Calculated properties

Calculations on an IrFe2(100) slab [C2/m, no. 12] (8.3 Å film) with HSE yield a density of states within about 0.2 eV of the Fermi energy of 0.342 states/eV per atom, a spin polarisation in the vicinity of the Fermi level of -25.56 % and a maximum spin magnetic moment on a single atom of 3.341 μ_B.
Calculations on Os2YSi2 [I4/mmm, no. 139] with DFT-LDA yield a density of states within about 0.2 eV of the Fermi energy of 0.576 states/eV per atom.
Calculations on a (11-20)-oriented slab of GaNi2Y (about 12 Å thick (on the ordered crystal's own axes), with Al for the outermost Ga) with GGA-PBEsol yield a density of states within about 0.2 eV of the Fermi energy of 0.708 states/eV per atom.
With SG4, we obtain for a Ga2Cu2MgSr(11-20) slab [P-3m1, no. 164] (8.5 Å film) a density of states within about 0.2 eV of the Fermi energy of 0.409 states/eV per atom.
With vdW-DF-cx, we obtain for ZnRh2Y2 [Immm, no. 71] a density of states within about 0.2 eV of the Fermi energy of 0.526 states/eV per atom.
With GGA-PBEsol, we obtain for ZnV4GeC2 [P-6m2, no. 187] a density of states within about 0.2 eV of the Fermi energy of 0.570 states/eV per atom, a shear modulus (VRH average) of 116.9 GPa, an E_VRH of 289.8 GPa, a single-crystal elastic constant C11 of 340.7 GPa, a single-crystal elastic constant C12 of 99.87 GPa and a single-crystal elastic constant C13 of 122.5 GPa.
With HSE12s, we obtain for a NiTi3(001) slab [Cmcm, no. 63] (4.1 Å film) a density of states within about 0.2 eV of the Fermi energy of 1.220 states/eV per atom.
Calculations on SnCu2Sc2 [Cmmm, no. 65] with GGA-PBEsol yield a density of states within about 0.2 eV of the Fermi energy of 0.766 states/eV per atom, a shear modulus (VRH average) of 43.01 GPa, an E_VRH of 112.0 GPa, a νH of 0.302, a longitudinal wave velocity of the polycrystalline aggregate of 4.902 km s⁻¹ and a vt (polycrystal) of 2.612 km s⁻¹.
Calculations on a PdRh2La2(100) slab [P4/mbm, no. 127] (11.0 Å film) with HISS yield a density of states within about 0.2 eV of the Fermi energy of 0.350 states/eV per atom.
Calculations on an ordered Hf0.5Zr0.5Zn2(100) slab [Immm, no. 71] (4.3 Å film) with DFT-LDA yield a density of states within about 0.2 eV of the Fermi energy of 1.214 states/eV per atom.
With r²SCAN, we obtain for a (001)-oriented slab of RhLa3Se2 (about 9 Å thick (on the ordered crystal's own axes), with S for the outermost Se) a density of states within about 0.2 eV of the Fermi energy of 0.681 states/eV per atom.
Calculations on an Ir2FeMg(110) slab [Fm-3m, no. 225] (4.3 Å film) with GGA-PBEsol yield a density of states within about 0.2 eV of the Fermi energy of 1.055 states/eV per atom, a spin polarisation in the vicinity of the Fermi level of 6.51 %, a maximum spin magnetic moment on a single atom of 2.370 μ_B, a MCA energy (positive for easy-axis anisotropy) of 0.334 meV per atom, a MCA energy per film area (positive: easy axis, negative: easy plane) of 1.665 mJ/m² and an element-resolved orbital moment for the most magnetic element of 0.107 μ_B.
With GGA-PBEsol, we obtain for a V2NiS4(001) slab [C2/m, no. 12] (15.6 Å film) a density of states within about 0.2 eV of the Fermi energy of 0.757 states/eV per atom.
With r²SCAN, we obtain for a Sc5SiSe4(100) slab [I4/m, no. 87] (8.6 Å film) a density of states within about 0.2 eV of the Fermi energy of 0.495 states/eV per atom.
Calculations on Hf5N4 [I4/m, no. 87] with BLYP yield a density of states within about 0.2 eV of the Fermi energy of 0.434 states/eV per atom.
Calculations on a NiHf2(100) slab [I4/mcm, no. 140] (9.5 Å film) with r²SCAN yield a density of states within about 0.2 eV of the Fermi energy of 1.411 states/eV per atom.
With GGA-PBEsol, we obtain for TaW3 [Immm] a density of states within about 0.2 eV of the Fermi energy of 0.372 states/eV per atom and a ⟨vF⟩ of 7.893 10⁵ m/s.
With optB88-vdW, we obtain for Sn2GaSb [I-42d, no. 122] a density of states within about 0.2 eV of the Fermi energy of 0.042 states/eV per atom.
With r²SCAN, we obtain for Ru5V4Zr [P4/mmm, no. 123] a density of states within about 0.2 eV of the Fermi energy of 1.040 states/eV per atom.
With DFT-LDA, we obtain for MoVTi2C4 [R3m, no. 160] a density of states within about 0.2 eV of the Fermi energy of 0.461 states/eV per atom.
Calculations on the (001) surface of Co4Ni [Immm] (12.2 Å film) with GAM yield a density of states within about 0.2 eV of the Fermi energy of 1.223 states/eV per atom, a spin polarisation in the vicinity of the Fermi level of -77.76 % and a maximum spin magnetic moment on a single atom of 1.895 μ_B.
With vdW-DF2, we obtain for an Al5Ni2Co2Ru(010) slab [Amm2, no. 38] (6.0 Å film) a density of states within about 0.2 eV of the Fermi energy of 0.706 states/eV per atom and a maximum spin magnetic moment on a single atom of 0.006 μ_B.
With r²SCAN, we obtain for RuNbTa2 [Fm-3m, no. 225] a density of states within about 0.2 eV of the Fermi energy of 0.618 states/eV per atom and a ⟨vF⟩ of 5.075 10⁵ m/s.
With HSE, we obtain for RuThSi3 [I4mm, no. 107] a density of states within about 0.2 eV of the Fermi energy of 0.273 states/eV per atom.